Calculated properties

At the ωB97M-V/SMD//B3LYP-D4 level, the first transition state in the aqueous cleavage of the Al-As bond of Al(OH)2(H2O)-AsH2 (a cluster model of AlAs) by HF (3 further explicit waters, etchant at 1 mol/L, a path on which the metal first binds the new group; at this point: Al-F forms and 2 H transfers) shows an Al(central)–As(leaving) Wiberg index of 0.82, a charge of the central Al in Knizia's intrinsic atomic orbital scheme of 1.28 e, an IAO charge on the leaving As of -0.31 e and a WBI of the forming Al–F bond of 0.17.
At the ωB97M-V/SMD//B3LYP-D4 level, the first intermediate in the cleavage of the Al–As bond of the AlAs cluster model AlCl2(H2O)-AsH2 by HCl in aqueous solution (3 further explicit waters, etchant at 1 mol/L, its parts already together, a path on which the metal first binds the new group; at this point: with the bond whole and no new group other than water on the metal) shows an Al(central)–As(leaving) Wiberg index of 0.47, a charge of the central Al in Knizia's intrinsic atomic orbital scheme of 1.09 e and an IAO charge on the leaving As of 0.29 e.